When rhombohedral Pt$_{4}$TeSe$_{3}$ [#160] is calculated with vdW-DF3-opt2, the computed electronic band gap is 0.00 eV.
When triclinic Ir$_{4}$Ge$_{3}$As$_{2}$Se$_{3}$ [#1] is calculated with r²SCAN+rVV10, the ΔH$_{f}$ is -0.52 eV atom⁻¹.
We ran the Boltzmann equation for a metal (on r²SCAN's electron-phonon coupling, with PBEsol's spin-orbit correction) on cubic PdPtBe$_{2}$ [#225] (spin-orbit: if heavy) and found that its resistivity due to electron-phonon scattering at 300 K is 8.46 micro-ohm cm, its lowest principal value of ρ$_{e}$-ph at 300 K from r2SCAN with any correction for spin-orbit interaction is 8.46 micro-ohm cm, its ρ$_{max}$/ρ$_{min}$ over directions (r2SCAN, SOC-corrected where applicable) is 1.00, its electronic mean free path ℓ at T = 300 K from r²SCAN, with any spin–orbit coupling correction included is 17.2 nm, its τ$_{Drude}$ (300 K, r2SCAN, SOC-corrected where applicable) is 12.9 fs and its electrical resistivity of a square nanowire 8 nm wide at 300 K (r2SCAN, with any SOC correction) is 25.3 micro-ohm cm.
We ran DFT-r2SCAN on triclinic Sr$_{4}$GeSiB$_{4}$O$_{14}$ [#1] and found that its computed electronic band gap is 4.84 eV.
When Hf3GaN [Cmcm] is calculated with DFT-PBEsol, the crystallographic density D$_{x}$ is 12.82 g/cm3, the formation energy with respect to competing phases is -48 meV/atom and the DOS at the Fermi level is 0.48 per eV per atom.
When YNb3O6 [P-62m] is calculated with DFT-r2SCAN, the crystallographic density D$_{x}$ is 6.02 g/cm3, the formation energy with respect to competing phases is -26 meV/atom and the cohesive energy is 7.04 eV atom⁻¹.
When Ni2Cu5Al [P4/mmm] is calculated with DFT-r2SCAN, the compression modulus is 172 GPa.
We ran r²SCAN+U on monoclinic BeV$_{2}$O$_{6}$ [#5] and found that its modulus of elasticity in shear is 22 GPa and its elastic modulus is 47 GPa.